First-principles data

* gas-phase reaction Al(CH3CH(CH3)O)(CH3)2 + Si(OH)(CH3)(OSiH3)2 → Al(OSi(CH3)(OSiH3)2)(CH3CH(CH3)O)(CH3) + CH4, second reactant: a molecular model of a silanol beside a methyl; surface modeled: a low-k organosilicate: ωB97X-D3(BJ) (remark: the new group bends back onto the metal, which a surface may not allow) d(Al–O) of the new bond in the first product 1.71 Å, Mayer's bond order for the new aluminum-oxygen bond in the first-listed product 1.07, net atomic charge of Al in the first product by Hirshfeld partitioning 0.58 e
* amorphous Si2N2O with 1.7 NH2, 3.4 OH and 3.4 NH per nm², reaction O-H* + B2H6 → O-BH2* + BH3* + H2 (with further changes of bonds), 1.18 nm² cell: ωB97M-V//r2SCAN+rVV10 (remark: not checked against measurements; its edge-sharing tetrahedra may be unusually reactive; one patch of a glass that a learned potential made; other bonds change too; the gaseous product is hardly bound there; the slab has a lower form) reaction energy before product desorption, relative to the separated reactants -0.23 eV
* defect complex of an oxygen vacancy and an added sulfur atom near the a-HfO2/a-In3GaZn2O8 heterointerface, 0.5 Å into the amorphous In3GaZn2O8 from interface 1: HISS (remark: one site in one model; a metastable level in HSE06; the glass itself may hold the carrier; includes a wider rearrangement of the stack; the same calculation in HSE06 missed its lab check) (+3/+2) charge transition level above the VBM of amorphous In3GaZn2O8 0.73 eV
* *CH3C(CH2)CH2 → *CH3C(CH)CH2 + *H on the Al/Rh-terminated RhAl(110) facet: rev-vdW-DF2 d(C–H) at the transition state for the bond being cleaved 1.65 Å, rigid-slab imaginary frequency at the first-order saddle point, given as a positive number 782 cm⁻¹, net atomic Bader charges summed over the adsorbate in the transition state -0.78 e, E_ZPE(TS) − E_ZPE(IS) -0.17 eV
* reaction Mo(N(CH3)2)3(NH2)* → Mo(HN(CH3)2)(N(CH3)2)2(NH)* on Mo/N-terminated β-Mo2N(001): harmonic transition-state theory on RPBE//rev-vdW-DF2 log10 of the forward rate constant in s⁻¹ at 200 °C -0.6, log10 of the forward rate constant in s⁻¹ at 300 °C 1.7, log10 of the forward rate constant in s⁻¹ at 400 °C 3.4, log10 of the reverse rate constant in s⁻¹ at 300 °C 2.2
* intermetallic Al3Nb (space group I4/mmm, No. 139), vacancy on the niobium sublattice, D022 structure: PBEsol (remark: the same calculation in r2SCAN missed its lab check on diffusion in compounds; a lower path may exist) in-plane migration energy Em (⊥ c) 4.36 eV, activation energy for diffusion in the basal plane (formation + migration), stoichiometric crystal at 300 °C 6.10 eV
* amorphous 1:3:6 indium-gallium-zinc oxide, O vacancy (charge +1; the missing O was bonded to 1 In, 1 Ga and 2 Zn; nearest metals Ga at 1.9 Å, Zn at 2.0 Å, Zn at 2.3 Å, In at 2.8 Å and Ga at 3.5 Å): LAK on r2SCAN geometries (remark: not checked against measurements; a learned potential made the glass; this form is never the stable one in HSE06) RMS field spread σB of the whole In, Ga and H EPR hyperfine pattern about its center of gravity 41.3 mT, standard deviation of the full EPR spectrum due to In, Ga and H hyperfine splittings excluding the largest-contributing nucleus 8.3 mT, spin delocalization (participation ratio, fraction of the ~150-atom cell) 0.058
* wurtzite AlN with In on 33.3% of the cation sites, (0001) film at +1% biaxial strain, one quasi-random Al32In16N48 cell, uniform polarization reversal through the layered hexagonal structure: r2SCAN+rVV10 mean anion travel with respect to the cation sublattice 1.217 Å, effective charge of an anion over its travel -3.00 e
* B at a Σ = 19 (116)[1-10] symmetric tilt GB in body-centred cubic Mo, one solute atom per 0.61 nm²: r²SCAN (remark: not checked against measurements) surface segregation energy from an interstitial site in bulk Mo, solute at its most stable site on either fracture surface (negative if bound) -3.08 eV
* monoclinic Ga2O3, magnesium interstitial defect, with the pure elements as reservoirs: HSE06 (remark: a lower state may be missing; not checked against measurements) formation energy (EF = Eg/2) -1.83 eV, most stable charge state with the Fermi level at midgap 2 e, charge-state +2 formation energy (EF at the VB maximum) -6.06 eV
* non-crystalline Si3N4 with 4.3 surface NH2 and 4.3 surface NH per square nanometer, reaction N-H* + Ru(EtCp)(dmpd) → N-Ru(dmpd)* + EtCpH (Ru(EtCp)(dmpd) = (2,4-dimethylpentadienyl)(ethylcyclopentadienyl)ruthenium) at a full inhibitor layer of acetylacetone (enol) (bound by Hacac + NH2* → C5H7O2* + NH3; 3.4 per nm²), less one molecule per cell,, 1.16 nm² cell: optB88-vdW//r2SCAN+rVV10 (remark: not checked against measurements; a spectator ligand has slipped on or left its metal; crowded by its periodic images; its edge-sharing tetrahedra may be unusually reactive; one patch of a glass that a learned potential made; the slab has a lower form) Ea from the adsorbed state 3.40 eV
* a-In2O3, O atom (neighbours In at 2.07 Å (which has 5 O), In at 2.08 Å (6 O), In at 2.10 Å (5 O); 2.94 Å from the defect) at an O vacancy (charge +2; the missing O was bonded to 3 In; nearest metals In at 2.4 Å, In at 2.6 Å, In at 2.8 Å, In at 3.8 Å and In at 3.9 Å), 1 eV broadening, energy scale calibrated to ZnO's measured peak: r2SCAN with half a core hole (remark: not checked against measurements; a learned potential made the glass) X-ray absorption cross-section σ at O K-edge peak 1 of 4 0.97 Mb, absolute height of the 2nd of 4 peaks in the oxygen K-edge absorption spectrum 0.82 Mb, O K-edge XANES peak cross-section (peak 3 of 4) 0.76 Mb, cross section at the 4th of 4 maxima in the O K-edge XANES 0.68 Mb
* Si(110):H (1 H per top Si), etch step (*Si)SiF3 + HF(g) + NH3(g) → *SiH + NH3(g) + SiF4(g) (HF breaking the last Si-Si back bond, with NH3 as the proton's relay; once the site has reacted with 2 HF), 1.25 nm² cell: rev-vdW-DF2//r2SCAN+rVV10 (remark: r2SCAN+rVV10 missed its lab check on barriers; may include the relief of strain in an etched pit) reverse barrier height measured from the adsorbed product state 2.40 eV
* an extra Tl atom in amorphous SiO2, charge +1, mean over cells' lowest sites: r²SCAN (remark: this method missed its lab check; a learned potential made the glass) distance from Tl to its nearest neighbor 2.88 Å
* organosilicate glass (SiCOH) with CH2 as a quarter of its bridges (modelled as Si32C16O48H32), reaction Si-C + HF → Si-F + H-C of one molecule with one Si-C bond, at one 1.86 Å bond picked as typical, with the attacked Si bonded to 2 O and 2 C, and the leaving C to 2 H and 2 Si at angles of 108°, 110° and 118° to the bond: r2SCAN+rVV10 (remark: not checked against measurements; the glass is a bond-switching model) insertion energy of the intact molecule from the gas phase to a site beside the bond in the empty glass -0.55 eV
* cyclo[C(CH2CH3)(SiCl3)CHCHCHCH] adsorbed on Si-terminated IrSi(011) (axes b < a < c): rev-vdW-DF2 (remark: this method missed its lab check) energy of adsorption (negative = exothermic) -1.86 eV, formation energy w.r.t. CH4(g) + SiH4(g) + HCl(g) + H2(g) 2.79 eV